Calculated properties

| Compound | Symmetry | Case | Functional | Elastic constant C44 [GPa] | ν_VRH | Polycrystalline longitudinal sound velocity [km/s] | Transverse sound velocity vt of the polycrystalline aggregate [km/s] | θD from the mean sound velocity [K] |
|---|---|---|---|---|---|---|---|---|
| SrNiSeO6 | P312 | on the lattice of SrNiTeO6 | MACE-MPA-0+D3(BJ) (machine-learned potential) | 25.58 | -0.049 | 2.802 | 2.027 | 275.0 |